Calculated properties

| formula | symmetry | system | functional | result |
|---|---|---|---|---|
| Pb2Cd3SeTe4 | Immm | - | GGA-PBEsol | D(E) averaged from about 0.2 eV below to about 0.2 eV above EF 0.242 states/eV per atom |
| PdCo3SiGe3 | Cm | - | HISS | D(E) averaged from about 0.2 eV below to about 0.2 eV above EF 0.209 states/eV per atom |
| Ta2Ir5Co | Amm2 | under biaxial strain of +1% in the (001) plane, other dimensions fixed | r2SCAN-L | D(E) averaged from about 0.2 eV below to about 0.2 eV above EF 0.493 states/eV per atom |
| PdTe | F-43m | - | GGA-PBEsol | D(E) averaged from about 0.2 eV below to about 0.2 eV above EF 0.793 states/eV per atom; avg. Fermi velocity vF 7.512 10⁵ m/s; Voigt–Reuss–Hill shear modulus 1.63 GPa; Hill Young's modulus EH 4.87 GPa; energy relative to the P63/mmc phase 271.3 meV atom⁻¹; Poisson's ratio νH in the Hill approximation 0.490 |